We ran PBEsol at r2SCAN's lattice on Si-site P (PSi) in beta-Si3N4 (charge -1, Cs symmetry) (remark: further local modes may be missing) and found that its average distance between the defect P atom and 3 neighboring N atoms is 1.760 angstrom.